Calculated properties

amorphous multicomponent oxide with In, Ga and Zn cations in a mole ratio of 3:1:2, Ga atom (bonded to 5 O at 1.84 to 2.24 Å), defect-free, melt-quenched sample 4; r²SCAN (remark: such values missed their lab check; a learned potential made the glass); ⁷¹Ga C_Q 23.2 MHz; EFG asymmetry parameter η 0.15
the reaction CCHCHCCHO* → CCHCHCCO* + H* on Rh(211); harmonic transition-state theory on rev-vdW-DF2 (remark: this method missed its lab check on barriers); log10(k_f/s⁻¹) at 200 °C 6.0; log10(k_f/s⁻¹) at 300 °C 7.3; log10(k_f/s⁻¹) at 400 °C 8.2; log10 of the reverse rate constant in s⁻¹ at 300 °C, per site at unit coverages 4.8
gas-phase ion-pair formation e⁻ + HfEt(NMe2)2 → Hf(NMe2)2⁺ + C2H5⁻ + e⁻; r2SCAN-D4//ωB97X-D3(BJ) (remark: not checked against measurements); thermodynamic energy threshold E_thr at 0 K 8.79 eV
one Pd atom on free-standing monolayer h-BN with a 21.8° tilt boundary of pentagons and heptagons, with N-N bonds, where it lands from above; r2SCAN+rVV10; Bader charge of Pd 0.06 e; Hirshfeld magnetic moment of Pd 0.00 μ_B; total spin magnetic moment 0 μ_B; nearest-neighbor Pd–N distance 2.11 Å; nearest-neighbor Pd–B distance 2.38 Å
bond scission in a free Al(O2CH)3 molecule to form Al(O2CH)2 and O2CH; r2SCAN-D4//ωB97X-D3(BJ) (remark: not checked against measurements); bond dissociation energy at 0 K 5.65 eV
the gas-phase dissociative electron attachment e⁻ + Ta(NtBu)(NH2) → Ta(NtBu)⁻ + NH2; ωB97M-V//ωB97X-D3(BJ) (remark: not checked against measurements); thermodynamic energy threshold E_thr at 0 K 3.66 eV
CoTe2 (P-3m1); PBEsol + Boltzmann transport with electron-phonon scattering (remark: the same calculation in r2SCAN missed its lab check on Hall coefficients for a constant mean free path; without dispersion, so weakly bound layers or chains may lie too far apart; so anisotropic that a polycrystal's value can lie far from the mean); low-field Hall coefficient R_0 for H ∥ a at T = 295 K 0.448 ×10⁻¹⁰ m³/C; low-field ordinary Hall coefficient R_H at 295 K for B ∥ c 1.16 ×10⁻¹⁰ m³/C; ordinary ⟨R_H⟩ (295 K, B → 0, orientation average) 0.683 ×10⁻¹⁰ m³/C; μ_Hall (295 K, e-ph scattering only, from direction-averaged quantities) 3.0 cm² V⁻¹ s⁻¹
monoclinic hafnium oxide (P21/c, #14), substitutional nickel impurity at the hafnium site, charge -1, spin 1/2, about C1 symmetry, nucleus: O with 3 Hf at 2.13 to 2.30 Å and 1 Ni at 2.22 Å, 2.22 Å from the atom with the most spin; HSE06 (remark: the ground state is unsure); isotropic ¹⁷O hyperfine constant A_iso -7.71 MHz; oxygen-17 anisotropic hyperfine constant b, defined by A∥ = a + 2b 1.33 MHz; ¹⁷O nuclear quadrupole coupling e²Qq/h -2.47 MHz; EFG asymmetry parameter η 0.24; atomic spin population (Voronoi partitioning) -0.011 electrons; atomic s spin population ρ_s (PAW sphere) 0.001 electrons
gas-phase dissociation IrCp(CO)(PH3)⁺ → IrCp(PH3) + CO⁺; ωB97M-V//ωB97X-D3(BJ) (remark: not checked against measurements); 0 K dissociation energy 10.45 eV
a-Si3N4 with 4.3 NH2/nm² and 4.3 NH/nm², etch step (*N)Si(OH)3 + H2O(g) → *NH + Si(OH)4(g) (H2O breaking the last Si-N back bond; once the site has reacted with 2 H2O), four-coordinate Si site, Si-O = 1.62/1.64/1.64 Å and Si-N = 1.75 Å in the initial state, 1.75 Å bond dissociates, 1.16 nm² periodic cell; HSE06-D3(BJ)//r2SCAN+rVV10 (remark: r2SCAN+rVV10 missed its lab check on barriers; its edge-sharing tetrahedra may be unusually reactive; one patch of a glass that a learned potential made; one site of one small amorphous model; the surface is metastable, as it has a lower form); ΔE‡ relative to the adsorbed reactants 1.68 eV; energy of the transition state with respect to the infinitely separated reactants 1.20 eV; reverse activation energy relative to the adsorbed products 2.25 eV
bare (0001)-oriented ruthenium surface, C atom (bonded to 3 H and C) of intact adsorbed acetylacetone (enol), adsorbed at a surface density of 0.99 × 10¹⁴ per cm²; RPBE ΔSCF on r2SCAN+rVV10 geometries (remark: its lab check passed, but had no case like this); binding energy of the C 1s photoemission line (zero at the Fermi level, calibrated using one measured line) 284.78 eV
a-Al2O3/a-InGaZnO4 stack, O atom (bonded to 2 Ga at 1.92 to 1.93 Å and 2 Zn at 1.97 to 2.01 Å; 3.5 Å into the amorphous InGaZnO4 from the interface) in a stack; r2SCAN ΔSCF on HSE06 geometries (remark: atoms' shifts narrowly missed their lab check; one small model of the interface); ΔBE(O 1s) vs. the amorphous InGaZnO4 interior mean 1.39 eV
ruthenium aluminide (RuAl) (Pm-3m, #221), off-center substitutional B at the Ru site; PBEsol + defect scattering theory (remark: not checked against measurements); residual resistivity per atomic percent in the dilute limit 9.46 μΩ cm per at.%
aqueous [Au(OH)3(H2O)], square planar, singlet; ωB97M-V/SMD//B3LYP-D4 with no outer waters; IAO charge on Au 1.47 e; average IAO charge per hydroxide ligand -0.56 e; aqua ligand charge (IAO) 0.20 e; intrinsic atomic orbital (IAO) charge of the most positive hydrogen 0.456 e
HCl adsorbed on 4H-SiC(000-1) with monolayer H termination of the top C atoms, 1.02 intact molecules per nm²; r2SCAN+rVV10; net Bader charge of the adsorbate -0.02 e; adsorption-induced vacuum level shift 0.44 eV
Pt cluster with 2 atoms on Ir(111), energetically best mounded or standing shape; r2SCAN+rVV10; minimum intra-cluster Pt-Pt bond length 2.30 Å; shortest distance to a surface Ir atom 2.53 Å; sum of the Bader charges of the cluster atoms -0.23 e; total Hirshfeld spin moment of the cluster 0.0 μ_B; adhesion energy relative to the free cluster frozen in its supported geometry (positive = bound) 4.30 eV